First-principles data

Pd$_{2}$PtIn in Pmmn by DFT (r2SCAN) → g(E$_{F}$) 0.39 per eV per atom
NiRu$_{4}$Ir$_{4}$ in I4/mmm by DFT (r2SCAN) → EFG tensor eigenvalue V$_{zz}$ for Ni 0.25 ×10²¹ V/m², electric field gradient asymmetry η at the nickel nucleus 0.00, absolute value of the nuclear quadrupole coupling constant of nickel 0.994 MHz, Ni NQR frequency ν$_{NQR}$ (highest line) 0.497 MHz, EFG tensor eigenvalue V$_{zz}$ for Ru 2.90 ×10²¹ V/m², electric field gradient asymmetry η at the ruthenium nucleus 0.24
PdPt$_{8}$B$_{5}$ in C2/m by DFT (r2SCAN) → plasma frequency ω$_{p}$ 3.71 eV, √⟨v_F²⟩ 6.15 ×10⁵ m/s, electrical resistivity times electron MFP 23.7 ×10⁻¹⁶ Ω m², plasma frequency along the direction where it is lowest 3.27 eV, ħω_p (max) 4.07 eV, electrical resistivity times electron mean free path (ρ·λ) for transport along the best axis 21.3 ×10⁻¹⁶ Ω m²
Ag$_{2}$SiS$_{3}$ in P2$_{1}$/c by DFT (r2SCAN) → effective hole mass along the ab-plane normal 1.3 m₀, hole effective mass along the a axis 2.6 m₀, m$_{h}$* (∥ b) 2.6 m₀
Y2CoSi2 in C2/m by DFT (r2SCAN) → total magnetic moment per atom 0.26 μB per atom
Sr$_{2}$CoO$_{4}$ in Cmce by r2SCAN+U → Weiss temperature 290 K
Cs$_{2}$RbLuCl$_{6}$ in Fm$\bar{3}$m by r2SCAN+rVV10 shifted to the HSE06 gap → energy at which direct absorption first reaches 10 per micrometre 6.97 eV, direct contribution to the absorption coefficient at 589 nm 0.00 per μm, ideal solar conversion efficiency of a 0.5 micron thick PV cell without phonon-assisted absorption 0.0 %
Ba$_{4}$As$_{2}$ICl in P2/m by r2SCAN+rVV10 → energy spacing of the two uppermost valence bands 0.02 eV
Ca3Pd2Ag4 in C2/m by DFT (r2SCAN) → volume per atom 22.1 Å3/atom
ZnGa8Al5 in I-4 by DFT (r2SCAN) → unscreened free-carrier plasma energy ħω_p 5.40 eV, minimum unscreened plasma energy over polarizations 5.29 eV, lowest plasmon frequency 14.13 eV, plasmonic FOM (−Re ε/Im ε) at 633 nm 0.91, solar absorptance of an opaque sample 18 %, visible transmittance T$_{vis}$ at a film thickness of 10 nm 8 %
RbBeCl$_{3}$ in C2/m by r2SCAN+rVV10 → energy spacing of the two uppermost valence bands 0.00 eV
K3Pu2SbTe6 in C2/m by r2SCAN+rVV10 → m$_{e}$* (DOS) 9.5 m₀, effective DOS N$_{c}$ (T = 300 K) 7.3e+20 cm⁻³, energy distance to the next-lowest conduction band with the same spin orientation 0.04 eV, hole eff. mass 4.1 m₀, density of states effective mass of holes 3.2 m₀, effective density of states in the valence band at 300 K 1.5e+20 cm⁻³
perovskite LaNiO$_{3}$ in R$\bar{3}$c by r2SCAN+U → real permittivity ε′ at 633 nm 1.4, imaginary part of the dielectric function at 633 nm 3.5
YCo$_{3}$Ge$_{2}$ in P6/mmm by DFT (r2SCAN) → reflectivity (450 nm) 44 %, reflectivity (550 nm) 44 %, reflectivity (633 nm) 48 %, reflectivity (650 nm) 49 %
Ti3Ta2B6 in Cmmm by DFT (r2SCAN) → real permittivity ε′ at 633 nm 5.9, imaginary part of the dielectric function at 633 nm 18
K$_{3}$Ag$_{3}$ZnF$_{8}$ in R$\bar{3}$m by DFT (r2SCAN) → energy above the convex hull 63 meV atom⁻¹, atomisation energy per atom 3.45 eV per atom, density 4.29 g/cm³